DFT results

- WC (tungsten carbide) (No. 187), random substitution of tungsten by molybdenum, 2.9 per 100 lattice sites, or 6% of the W sites: DFT-PBEsol typical distance from Mo to the nearest Mo 5.17 Å, typical distance from Mo to the nearest W 2.82 Å, typical distance from Mo to the nearest C 2.19 Å, typical distance from W to the nearest W 2.83 Å, typical distance from W to the nearest C 2.19 Å, typical distance from C to the nearest C 2.82 Å